| Formula | Symmetry | Method | C11 [GPa] | C12 [GPa] | C13 [GPa] | C22 [GPa] | C23 [GPa] | C33 [GPa] |
|---|---|---|---|---|---|---|---|---|
| orthorhombic Ti-Cu-Al compound TiCu7Al5 | Imm2, no. 44 | r2SCAN | 234 | 79.3 | 93.5 | 289 | 57.8 | 275 |
| orthorhombic strontium platinum germanide (SrPtGe2) | Cmcm, no. 63 | r2SCAN | 117 | 49.7 | 53.0 | 145 | 83.1 | 121 |